DFT results

When Nb<sub>5</sub>Ti<sub>2</sub> (C2/m) is calculated with LDA, the DOS within ~0.2 eV of E<sub>F</sub> is 1.588 states/eV per atom.
We ran LDA on As<sub>2</sub>MoNb(11-20) surface (P-6m2) (film 9.5 angstroms in thickness) and found that its DOS within ~0.2 eV of E<sub>F</sub> is 0.743 states/eV per atom.
We ran optB88-vdW on Cu3Au-type Ir<sub>3</sub>Ta and found that its DOS within ~0.2 eV of E<sub>F</sub> is 0.376 states/eV per atom and its mean Fermi velocity ⟨v<sub>F</sub>⟩ is 6.116 10⁵ m/s.
We ran PBEsol on Co<sub>2</sub>NiSi<sub>6</sub>(10-10) surface (P-3m1) (film 6.5 angstroms in thickness) and found that its DOS within ~0.2 eV of E<sub>F</sub> is 0.507 states/eV per atom.
When Ni<sub>2</sub>S<sub>2</sub>Tl(101) surface (I4/mmm) (film 10.7 angstroms in thickness) is calculated with PBEsol, the DOS within ~0.2 eV of E<sub>F</sub> is 0.902 states/eV per atom.
We ran PBE on AuCa<sub>6</sub>Mg (C2/m) and found that its DOS within ~0.2 eV of E<sub>F</sub> is 1.159 states/eV per atom.
We ran WC on fcc Cu(110) surface (film 3.8 angstroms in thickness) (remark: doubtful) and found that its DOS within ~0.2 eV of E<sub>F</sub> is 0.318 states/eV per atom.
We ran PBE on AgIn(11-20) surface (P3m1) (film 9.8 angstroms in thickness) and found that its DOS within ~0.2 eV of E<sub>F</sub> is 0.325 states/eV per atom.
When a 2D sheet of S<sub>2</sub>Ta (R-3m) (4-layer slab) is calculated with rev-vdW-DF2, the DOS within ~0.2 eV of E<sub>F</sub> is 0.511 states/eV per atom.
We ran PW91 on the (110) surface of Heusler LiPd2Ga (Fm-3m) (10.5 Å film) and found that its DOS within ~0.2 eV of E<sub>F</sub> is 0.349 states/eV per atom.
We ran LDA on D03 Fe3Co (Fm-3m) and found that its DOS within ~0.2 eV of E<sub>F</sub> is 0.472 states/eV per atom, its mean Fermi velocity ⟨v<sub>F</sub>⟩ is 4.801 10⁵ m/s, its electron spin polarization in an energy window around E<sub>F</sub> is -26.99 % and its highest spin moment of any atom is 2.694 Bohr magnetons.
We ran r2SCAN on the (11-20) surface of PtSeTe (P3m1) (11.8 Å film) and found that its DOS within ~0.2 eV of E<sub>F</sub> is 0.364 states/eV per atom.